Computed values

| crystal | system | theory | remark | result |
|---|---|---|---|---|
| a free-standing (111) film of 5 cation layers cut from monoclinic (P21/c) HfO2 | with 4 × (O replaced by NH) on each face per 49 Å² cell | one-shot HSE06 on r2SCAN+rVV10 orbitals and geometries | this method missed its lab check; sensitive to the arrangement of H; the k-mesh can miss a band edge | ionization energy from the bulk VBM averaged over both surfaces 6.39 eV |
| a free-standing (112) film of 8 cation layers cut from tetragonal (P42/nmc) Hf0.5Zr0.5O2 | indexed on a 3.6 × 3.6 × 5.2 Å cell, Hf and Zr in alternate planes, at +3% biaxial strain, bare | one-shot HSE06 on r2SCAN+rVV10 orbitals and geometries | this method missed its lab check; it may have no barrier to the lower form; only metastable; the k-mesh can miss a band edge | ionization energy from the bulk VBM averaged over both surfaces 7.72 eV |
| a free-standing (110) film of 7 cation layers cut from tetragonal (P42/nmc) ZrO2 | indexed on a 3.6 × 3.6 × 5.2 Å cell, bare | one-shot HSE06 on r2SCAN+rVV10 orbitals and geometries | not checked against measurements; it may have no barrier to the lower form; only metastable; the k-mesh can miss a band edge | IP (average of both sides) 8.20 eV; χ (mean of both faces) 3.33 eV; calculated band gap E<sub>g</sub> (counting any surface states) 4.9 eV |